First-principles data

MgBeSi₂P₄ (No. 82) was studied in PET-OMAD-S (machine-learned potential), where its lowest optical-branch frequency at the BZ center (negative for an imaginary mode) equals 130.7 cm⁻¹. YbNi₄Cd (No. 216) (-2% biaxial strain in the (111) plane) was studied in SevenNet-0 (machine-learned potential) (remark: without LO-TO splitting), where its top zone-centre optical mode equals 287 cm⁻¹. Within N12, In₂TeSe (No. 46) is found to have a max. Γ phonon freq. (computed cell) of 211.6 cm⁻¹. Within DFT-HSE06, Cs₂AgTlCl₅F (No. 107) (remark: doubtful: it includes the strain energy of another functional's geometry) is found to have an alloy formation enthalpy from the Fm-3m parent compounds Cs₂AgTlF₆ and Cs₂AgTlCl₆ of 13.68 meV atom⁻¹.